Calculated properties

Formula; Symmetry; Case; Method; Remark; Result
CH3C(CH)(CH2)NH2 adsorbed on the Pt (111) facet; -; -; optB88-vdW//rev-vdW-DF2; the same calculation in rev-vdW-DF2 missed its lab check; formation energy w.r.t. CH4(g) + NH3(g) + H2(g) 2.75 eV
amorphous In-Ga oxide (In:Ga = 1:1); -; "O atom (bonded to 1 In and 2 Ga; 2.49 Å from the defect) at an O vacancy holding two H (charge 0; as two H on metals; the missing O was bonded to 3 Ga; nearest metals Ga at 1.6 Å, Ga at 2.1 Å, Ga at 2.4 Å, In at 3.3 Å and Ga at 3.4 Å)"; LAK on r²SCAN geometries; "such values missed their lab check; a learned potential made the glass; includes a lasting rearrangement of the glass"; C_Q(¹⁷O) 5.47 MHz
the first transition state in the aqueous oxidation of the Si-Ge bond of SiH3-GeH3 (a cluster model of SiGe) by H2O2 with NH3; -; "3 further explicit waters, etchant at 1 mol/L, its parts already together, multistep oxidation; at this point: Si-O forms"; ωB97M-V/SMD//B3LYP-D4; -; "Si-Ge WBO (bond to leaving group) 0.97; intrinsic atomic orbital (IAO) charge on the Si center 0.49 e; q_IAO(leaving Ge) 0.19 e; WBI(Si–O, forming) 0.16"
Nb2N; #162; fluorine trapped by the nitrogen vacancy, lowest-energy N site, F coordinated to 6 Nb; RPBE on rescaled r²SCAN geometries; not checked against measurements; "ZPE-uncorrected E_bind(F_i–vacancy) with attraction taken as positive 0.99 eV; vacancy trap binding energy for the fluorine interstitial (attraction positive, r2SCAN ZPVE included) 1.02 eV"
α-Al2O3; -; Ga_Al-C_Al associate, charge +2, spin 1/2, about C1 symmetry, nucleus: O with 4 Al at 1.88 to 2.04 Å, 2.43 Å from the atom with the most spin; r²SCAN on HSE06 geometries; in a test radical the isotropic part was over 25% off the all-electron value; "¹⁷O hyperfine coupling (Axx + Ayy + Azz)/3 -32.2 MHz; A_dip(¹⁷O) (A∥ = A_iso + 2A_dip) -31.8 MHz"
(010)-oriented monoclinic HfO2 between two (001)-oriented TiN electrodes with O added at an areal density of 7.5 nm⁻²; -; "Ti atom (bonded to 4 N at 1.93 to 2.19 Å and 1 C at 2.08 Å; bonded to the added C; 0.3 Å into the electrode from the electrode's outer plane) at C on O's site (1.0 Å outside the electrode's outer plane) in a stack"; DFT-r2SCAN; "one small model of the interface; includes a wider rearrangement of the stack; atoms move off their sites"; titanium net charge from Bader partitioning of the ground-state density 1.90 e
reaction Ir(EtCp)(chd)* → Ir(cyclo[C(CHCH3)CHCHCHCH])(chd)* + H* on Ir(211) precovered with 7.7 NH per nm²; -; 1.82 nm² cell, chd: 1,3-cyclohexadiene; harmonic transition-state theory on rev-vdW-DF2; "this method missed its lab check on clean surfaces' barriers; an adsorbate's ring lies on the surface, and has nearly left its metal; may be too fast, as any rise to the separated fragments isn't counted"; "log10 k_fwd (s⁻¹) at 200 °C 3.7; log10 k_fwd (s⁻¹) at 300 °C 5.4; log10 k_fwd (s⁻¹) at 400 °C 6.6"
A-type La2O3; -; N_O-N_O associate, charge +1, spin 1/2, on the O site with 6 La at a mean 2.73 Å and the O site with 4 La at a mean 2.39 Å, about Cs symmetry, nucleus: La with 6 O at 2.33 to 2.73 Å and 1 N at 2.91 Å, 2.91 Å from the atom with the most spin, mean of 2 alike; DD-PBE0 on HSE06 geometries; this charge is never the stable one; integrated spin magnetization in the atom's Voronoi volume 0.005 electrons
the reaction CH3CH(CH3)NH2* → CH3CH(CH3)NH* + H* on Co/Si-terminated CoSi2(110); -; -; harmonic transition-state theory on rev-vdW-DF2; this method missed its lab check on barriers; "log10 k_fwd (s⁻¹) at 200 °C 5.6; log10 k_fwd (s⁻¹) at 300 °C 6.8; log10 k_fwd (s⁻¹) at 400 °C 7.7; log10 of the reverse rate coefficient in s⁻¹ per surface site at 300 °C, for unit coverages of the reacting species 2.5; log10 of the reactive sticking probability at 300 °C -0.2"
F migration toward the Si/Ti-terminated (210) face of TiSi from just beneath it; -; axes b < c < a, 1.0 F atoms/nm², from its most stable site 2.15 to 4.3 Å deep to that up to 2.15 Å deep; rev-vdW-DF2; "not checked against measurements; the saddle leads to a state with a displaced host atom; not the effective barrier, as the route passes a lower minimum that would trap the atom"; saddle-point energy relative to the initial site, ZPE not included 0.59 eV
fluorinated monoclinic HfO2(001) surface with 7.6 bridging F atoms per nm²; -; "F atom (in F5Mo; bonded to Mo, and to Hf of the surface) of reacted MoF6 (split into F5Mo (on Hf and O) and F (on Hf)), 0.95 nm⁻² coverage"; r²SCAN ΔSCF on r²SCAN+rVV10 geometries; "not checked against measurements; one of several forms of this termination; the surface is metastable, as it has a lower form; other products may be lower"; "F 1s binding energy minus that of F bonded to Mo in gaseous MoF6 -1.42 eV; F 1s BE shift, initial-state part (reference: F bonded to Mo in gas-phase MoF6) -0.49 eV; F 1s BE shift due to final-state effects, referenced to F bound to Mo in MoF6 vapor -0.93 eV"
V2AlC; #194; vacancy-mediated Mn diffusion, substituting for Al, as a complex with a vacant Al site; DFT-r2SCAN; not checked against measurements; Eb(solute–vacancy), with Eb > 0 for attraction -0.06 eV